First-principles data

Calculations on $\mathrm{H_{i}}^{0}$ in tetragonal InGa$_{2}$P$_{3}$ (I$\bar{4}$m2, tetragonal) (30-atom simulation cell, with respect to the elemental phases) with GGA-PBEsol yield a defect formation energy of 1.72 eV.